crystal  space group  system  theory  remark  result
HZO  Pc  pair made of yttrium at the zirconium position and gallium at the hafnium position, polar orthorhombic phase, Hf and Zr in alternate (001) planes, charge -1, spin 1/2, about C1 symmetry, nucleus: O with 2 Hf at 2.03 to 2.23 Å and 1 Zr at 2.18 Å, 2.51 Å from the atom with the most spin  PBEsol on HSE06 geometries  this charge is never the stable one  isotropic ¹⁷O hyperfine coupling a -14.3 MHz; axial ¹⁷O hyperfine coupling b (A∥ = a + 2b) -25.1 MHz; net spin on the atom (in its Voronoi cell) 0.160 electrons
sapphire (alumina)  -  cobalt at an interstitial site, charge +1, spin 1, about S6 symmetry, nucleus: O with 4 Al at 1.85 to 1.98 Å, 4.64 Å from the atom with the most spin, mean of 6 alike  DD-PBE0 on HSE06 geometries  -  isotropic ¹⁷O hyperfine coupling a -0.60 MHz; axial ¹⁷O hyperfine coupling b (A∥ = a + 2b) -0.17 MHz; quadrupole coupling eQVzz/h of ¹⁷O 2.38 MHz; net spin on the atom (in its Voronoi cell) 0.001 electrons